DFT results

DFT (r2SCAN) run on RuBe2 in P-62m, No. 189 finished: density = 6.94 g/cm³, cohesive energy = 5.06 eV/atom, states at Fermi level = 0.099 per eV per atom
DFT (r2SCAN) run on Cu7Ge in Pmn21, No. 31 finished: density = 9.06 g/cm³, energy above competing phases = 4 meV/atom, cohesive energy = 3.89 eV/atom, states at Fermi level = 0.24 per eV per atom